crystal  symmetry  method  result  observed
Hf2Sn2PI  P4mm  GGA-PBE  polycrystalline shear modulus in the Voigt-Reuss-Hill approximation 31.33 GPa; modulus of elasticity (Hill average) 84.13 GPa; elastic stiffness constant C$_{11}$ 139.0 GPa; elastic stiffness constant C$_{12}$ 69.06 GPa; elastic stiffness constant C$_{13}$ 50.02 GPa; elastic stiffness constant C$_{33}$ 188.4 GPa  -
Fe$_{6}$Co$_{5}$Ni  No. 47  MEAM (force field)  polycrystalline shear modulus in the Voigt-Reuss-Hill approximation 74.68 GPa; modulus of elasticity (Hill average) 200.3 GPa  -
S  No. 152  vdW-DF-cx  polycrystalline shear modulus in the Voigt-Reuss-Hill approximation 9.41 GPa; modulus of elasticity (Hill average) 23.65 GPa; elastic stiffness constant C$_{11}$ 14.06 GPa; elastic stiffness constant C$_{12}$ 4.44 GPa; elastic stiffness constant C$_{13}$ 12.95 GPa  S (Fddd): Young's modulus = 19.5 GPa; S (amorphous, glassy): shear modulus = 2.1 GPa (273 K)
Sn$_{4}$S$_{7}$Se  No. 160  PET-OMAD-S+D3(BJ) (machine-learned potential)  polycrystalline shear modulus in the Voigt-Reuss-Hill approximation 28.88 GPa; modulus of elasticity (Hill average) 70.79 GPa; elastic stiffness constant C$_{11}$ 83.35 GPa; elastic stiffness constant C$_{12}$ 22.93 GPa; elastic stiffness constant C$_{13}$ 19.63 GPa; elastic stiffness constant C$_{33}$ 96.57 GPa  -